Within TASK on r²SCAN geometries, the F-43m phase of GaSb with Cd-for-Ga substitution at 6.25% of the Ga positions (doping level 1.1×10²¹ cm⁻³) (without spin-orbit coupling, r2SCAN+rVV10 cell size and shape kept as before doping, periodically spaced neutral dopants) (remark: not checked against measurements) is found to have a doped-to-undoped band velocity ratio at the Fermi surface, corrected for supercell band folding of 0.98, a fraction of spectral weight remaining in the unfolded band at the Fermi surface (FS) of 83 %, a Cd contribution to the band at the Fermi level of 3.9 % and a projected weight of the undoped band on the atom to be replaced, at the Fermi surface of 1.5 %.
Within PBEsol on r²SCAN geometries, Cd impurity in rhenium (P6₃/mmc, no. 194) (remark: the same calculation in r2SCAN missed its lab check on differences between solutes) is found to have an activation energy for vacancy-mediated diffusion at equilibrium, referenced to the most stable site of 4.98 eV.
A Ga-on-In substitution in bixbyite indium sesquioxide (Ia3̄, no. 206) (minimum-energy configuration at every charge state) was studied in HSE06 hybrid DFT (remark: not checked against measurements), where its P_min (q = 0), lowest principal value of the elastic dipole tensor P_ij (P > 0 for expansion) equals -9.6 eV, its median of the three elastic dipole tensor eigenvalues for the defect with charge 0 (positive when the crystal tends to expand) equals -9.6 eV and its maximum eigenvalue of the elastic dipole tensor P_ij for q = 0 (positive = expansive) equals -7.5 eV.
An As-on-B antisite in cubic boron monoarsenide (total magnetic moment 0 μB for q = +2 and 1 μB for q = +1) was studied in HISS (remark: this method missed its lab check), where its trap level E_t − E_v (+2/+1) equals 1.14 eV and its trap depth E_c − E_t (+2/+1) equals 1.01 eV.
Within rev-vdW-DF2, H/Rh(100) adlayer system with atomic H (simulation cell of 1.16 nm² in the surface plane) is found to have a work function at an adsorbate density of 0.9 nm⁻² of 5.41 eV, a mean Bader charge per adsorbate at 0.9 per nm² of -0.16 e, a work function at an adsorbate density of 2.6 nm⁻² of 5.47 eV, a mean Bader charge per adsorbate at 2.6 per nm² of -0.15 e, a work function at an adsorbate density of 5.2 nm⁻² of 5.56 eV and a mean Bader charge per adsorbate at 5.2 per nm² of -0.14 e.
CH₃O adsorbed on the Mo(321) surface with 1.8 preadsorbed acetylacetonate ligands per nm² (1.67 nm² cell, acac: acetylacetonate) was studied in rev-vdW-DF2 (remark: this method missed its lab check on clean surfaces; the layer has a lower arrangement that the search missed; the clean surface's cell may differ in width), where its ΔΔE_ads vs. clean surface (positive = weaker binding) equals -0.02 eV.
a single Pt adatom on monolayer MoSe2 was studied in rev-vdW-DF2 (remark: the same calculation in r2SCAN+rVV10 missed its lab check on metal adatoms), where its adsorption energy relative to the free atom (negative = bound) equals -2.939 eV.
Within ωB97X-D3(BJ), the protolytic elimination of HF from SiF₂(NH₂)₂ + NH₃ to form SiF(NH₂)₃ in the gas phase is found to have a r(Si–N) for the bond formed in the first product of 1.71 Å, a Si–N Mayer bond order in the first product (new bond) of 1.20, a Hirshfeld charge of Si in the first product of 0.50 e, a length of the newly formed H–F bond in the second product of 0.93 Å and a MBO(H–F) for the new bond in the second product of 0.97.